monoclinic HfO2 in P21/c, Ba on Hf's site next to Ti on Hf's site, charge -1, spin 1/2, about C1 symmetry, nucleus: O with 1 Ti at 1.85 Å, 1 O at 2.04 Å, 1 Hf at 2.12 Å and 1 Ba at 2.51 Å, 2.04 Å from the atom with the most spin | HSE06 (remark: this charge is never the stable one) | principal component of A(¹⁷O) with the smallest absolute value: -15.2 MHz | intermediate-magnitude principal value of the ¹⁷O hyperfine tensor: -16.6 MHz | ¹⁷O principal hyperfine coupling constant (largest in magnitude): -194 MHz | core-polarization contribution to the ¹⁷O isotropic hyperfine coupling constant: 51.5 MHz